DFT results

## HgCd₄Te₅ (space group R3m, No. 160)
r²SCAN+rVV10 results
bulk elastic modulus: 43 GPa

## NaCuO₂ (space group Cmcm, No. 63)
r²SCAN+U results
bulk elastic modulus: 56 GPa

## MnPd3Cu4 (space group Immm)
r²SCAN results
bulk elastic modulus: 161 GPa

## AgZn2InSe4 (space group I-42m)
r²SCAN+rVV10 results
bulk elastic modulus: 61 GPa